Simulation summary

Calculations on the reaction Ga-O + HF → Ga-F + H-O of one molecule with one Ga-O bond in glassy Ga$_2$O$_3$ (at the transition state for one representative 1.84 Å Ga–O bond, attacked Ga coordinated by 5 O, leaving O by 3 Ga at 99° and 129° to that bond) with r2SCAN+rVV10 (remark: a learned potential made the glass; other bonds change too; the attacked bond doesn't fully break) yield a Bader charge of the attacked Ga of 1.96 e, a Bader charge of the leaving O of -1.30 e, a Bader charge of the molecule's F of -0.79 e and a Bader charge of the transferred H of 0.64 e.

With PBEsol on HSE06 geometries, we obtain for a nearest-neighbor C$_{\mathrm{O}}$–F$_{\mathrm{O}}$ pair in HZO (HfZrO$_4$) (space group Pc) (polar orthorhombic phase, Hf and Zr in alternate (001) planes, charge -2, spin 1/2, on the O site with 1 Hf and 2 Zr at a mean 2.11 Å and the O site with 2 Hf and 2 Zr at a mean 2.19 Å, about C1 symmetry, nucleus: Hf with 7 O at 2.03 to 2.26 Å, 3.38 Å from the atom with the most spin) a net spin on the atom (in its Voronoi cell) of 0.025 electrons.